{"compound": "Hf3 Nb1 Se8", "space_group": "No. 221", "system": "pressurized to 4.5 GPa", "method": "LAK", "near-Fermi-level density of states (DOS, window half-width ≈ 0.4 eV) [states/eV per atom]": 0.514}
{"compound": "MgGaAlO4", "space_group": "Imma", "system": "+3% biaxial strain in the (001) plane, other dimensions held", "method": "AM05", "direction-averaged hole mass m_h (harmonic mean) [mₑ]": 1.661}